Within hybrid DFT (HSE06), interstitial oxygen near the interface between amorphous SiO2 and amorphous InGaZnO4 in model 2 (within the a-InGaZnO4 film, 1.1 Å away from interface no. 2, (2 In, 1 Zn)-coordinated at net charge +2, (2 In, 1 Zn)-coordinated at net charge -2) (remark: one site in one model; the glass itself may hold the carrier; the defect moves or rebonds away from this site; this method missed its lab check; includes rebonding) is found to have a vertical level above valence band of amorphous InGaZnO4 (charge +2 to +1) of 1.85 eV, a relaxation energy after the vertical transition (charge +2 to +1) of 1.42 eV and a mass-weighted displacement ΔQ between the charge states (+2/+1) of 5.1 amu^½ Å.